- TaGe in Fm-3m: LDA volume 17 Å³ per atom